Simulation summary

amorphous Bi58Pb21Te21 oxide was studied in r2SCAN with HSE06's shift (remark: a learned potential made the glass), where its calculated Tauc optical gap equals 3.108 eV and its index of refraction at 633 nm equals 2.341. Al₀.₅₅Ge₀.₄Si₀.₀₅O₁.₇₂₅ glass was studied in r2SCAN with HSE06's shift (remark: a learned potential made the glass), where its calculated Tauc optical gap equals 4.653 eV and its index of refraction at 633 nm equals 1.716. Hf₀.₆₁La₀.₂₉Al₀.₁O₁.₈₀₅ glass was studied in r2SCAN with HSE06's shift (remark: a learned potential made the glass), where its calculated Tauc optical gap equals 5.515 eV and its index of refraction at 633 nm equals 2.035. Within r2SCAN with HSE06's shift, Ti₀.₃Ga₀.₂₉Ge₀.₂₁Si₀.₂O₁.₈₅₅ glass (remark: a learned potential made the glass) is found to have a calculated Tauc optical gap of 4.606 eV and an index of refraction at 633 nm of 1.852. amorphous Al54Na25P11Si10 oxide was studied in r2SCAN with HSE06's shift (remark: a learned potential made the glass), where its calculated Tauc optical gap equals 5.746 eV and its index of refraction at 633 nm equals 1.555. Within r2SCAN with HSE06's shift, Hf₀.₅₁Zr₀.₂₉Al₀.₂O₁.₉ glass (remark: a learned potential made the glass) is found to have a calculated Tauc optical gap of 5.237 eV and an index of refraction at 633 nm of 2.074. Within r2SCAN with HSE06's shift, Hf₀.₆₃Al₀.₂₃Zr₀.₁₄O₁.₈₈₅ glass (remark: a learned potential made the glass) is found to have a calculated Tauc optical gap of 5.443 eV and an index of refraction at 633 nm of 2.028. Al₀.₈Y₀.₂O₁.₅ glass was studied in r2SCAN with HSE06's shift (remark: a learned potential made the glass), where its calculated Tauc optical gap equals 5.669 eV and its index of refraction at 633 nm equals 1.730. Within r2SCAN with HSE06's shift, Ti₀.₇₂Ta₀.₂₈O₂.₁₄ glass (remark: a learned potential made the glass) is found to have a calculated Tauc optical gap of 4.125 eV and an index of refraction at 633 nm of 2.339. silicon zirconium oxynitride glass (Zr/(Si+Zr) = 0.19, N/(N+O) = 0.64) was studied in r2SCAN with HSE06's shift (remark: a learned potential made the glass), where its calculated Tauc optical gap equals 3.663 eV and its index of refraction at 633 nm equals 2.002. aluminum silicon oxynitride glass (Si/(Al+Si) = 0.28, N/(N+O) = 0.4) was studied in r2SCAN with HSE06's shift (remark: a learned potential made the glass), where its calculated Tauc optical gap equals 4.865 eV and its index of refraction at 633 nm equals 1.821. Within r2SCAN with HSE06's shift, amorphous Al58Si42 oxynitride with 50% N (remark: a learned potential made the glass) is found to have a calculated Tauc optical gap of 4.885 eV and an index of refraction at 633 nm of 1.847. Within r2SCAN with HSE06's shift, Ge₀.₂₉Te₀.₀₆Se₀.₆₅ glass (remark: a learned potential made the glass; this method failed a lab check: Tauc gap, between like materials) is found to have a calculated Tauc optical gap of 1.423 eV. aluminum magnesium oxynitride glass (Mg/(Al+Mg) = 0.25, N/(N+O) = 0.2) was studied in r2SCAN with HSE06's shift (remark: a learned potential made the glass), where its calculated Tauc optical gap equals 4.396 eV and its index of refraction at 633 nm equals 1.751. Within r2SCAN with HSE06's shift, Si₀.₂₁As₀.₄₆Se₀.₃₃ glass (remark: a learned potential made the glass; this method failed a lab check: Tauc gap, between like materials) is found to have a calculated Tauc optical gap of 1.607 eV. Ti₀.₅₄Nb₀.₂₆W₀.₂O₂.₃₃ glass was studied in r2SCAN with HSE06's shift (remark: a learned potential made the glass), where its calculated Tauc optical gap equals 4.062 eV and its index of refraction at 633 nm equals 2.212.